## Zn₀.₈₇₅Mg₀.₁₂₅GeAs₂ (I4̄2d), randomly mixed alloy
r²SCAN results
mixing enthalpy ΔH_mix: 3.7 meV atom⁻¹
enthalpic interaction parameter: 0.137 eV per shared site
D_calc: 5.15 g/cm^3
(V − V_Vegard)/V_Vegard: 0.0 %